Pt5S4Se5Te in P3m1, neutral Pt vacancy (site 2 of 5), 45-atom cell, from the pure elements by PET-OMat-S (machine-learned potential) (remark: doubtful: it includes the strain energy of another functional's geometry) => formation energy 3.48 eV
YAgSeTe in Cmm2, neutral Y_{i}, 32-atom cell, from the pure elements by DFT-r2SCAN => formation energy -0.19 eV
Sc3HfPt12 in P4/mmm, neutral V_{Pt} (site 1 of 5), 32-atom cell, from the pure elements by PET-OMat-S (machine-learned potential) => formation energy 2.07 eV
Ba3Sc2Sb4 in C2/m, neutral V_{Sb} (3-fold site), 36-atom cell, from the pure elements by MS0 (remark: doubtful: it includes the strain energy of another functional's geometry) => formation energy 3.34 eV
ordered Zr0.5Ti0.5CuSi2 in P4mm, neutral Si_{Cu}, 32-atom cell, from the pure elements by DFT-HSE06 (remark: doubtful: it includes the strain energy of another functional's geometry) => formation energy -0.22 eV
HgGaAlS3Se in P1, neutral Se-on-Hg antisite, 35-atom cell, from the pure elements by DFT-PBEsol => formation energy 1.82 eV
ordered SnS0.75Se0.25Te in P3m1, neutral Se_{S} (site 3 of 3), 36-atom cell, from the pure elements by rVV10 => formation energy 0.10 eV
TaRhP in P31m, neutral C_{i}, 27-atom cell, from the pure elements by TM (remark: doubtful: it includes the strain energy of another functional's geometry) => formation energy 1.82 eV
Pt4S2Se3Te3 in Pm, neutral Se vacancy (site 1 of 3), 24-atom cell, from the pure elements by DFT-HSE06 (remark: doubtful: it includes the strain energy of another functional's geometry) => formation energy 1.46 eV
ordered ZnS0.5Se0.5 in Pm, neutral Se_{S} (site 3 of 4), 32-atom cell, from the pure elements by PET-OMat-S+D3(BJ) (machine-learned potential) => formation energy 0.45 eV
ordered Ge1.5Si3.5C in P3m1, neutral C_{i}, 36-atom cell, from the pure elements by SevenNet-0 (machine-learned potential) (remark: doubtful: the cells may differ in a second way, such as a distortion that only some of them made, so their differences needn't come from the stated change) => formation energy 1.16 eV
BaGa in R-3m, neutral Ga_{i}, 28-atom cell, Ba-rich by MS0 (remark: doubtful: it includes the strain energy of another functional's geometry) => formation energy 1.23 eV